crystal  system  method  remark  log10 of the equilibrium fractional coverage by the intact molecule, ignoring reactions (250 °C)
amorphous SiO2 with 4.1 OH per nm², carrying the product of O-H* + RuCp2 → O-Ru(C5H5)* + CpH  H2 adsorbed, 1.45 nm² surface unit cell, gas-phase pressure of 10 Pa  transition-state theory on r2SCAN+rVV10  not checked against measurements; one patch of a glass that a learned potential made; the precursor's own reaction is doubtful; the slab has a lower form  -7.2